Simulation summary

Q: What does r²SCAN give for triclinic Mg6Ge9N16 in P1?
A: The energy of formation is -0.55 eV per atom.

Q: What does r²SCAN give for orthorhombic Ce2Y2FeCo3Si4 in Cmm2?
A: The energy of formation is -0.63 eV per atom.

Q: What does r²SCAN give for Mo2Ni21B6 in Fm-3m?
A: The energy of formation is -0.22 eV per atom.

Task: estimate the r²SCAN result for trigonal KNb8O14 in P-3m1.
Answer: energy of formation -2.63 eV per atom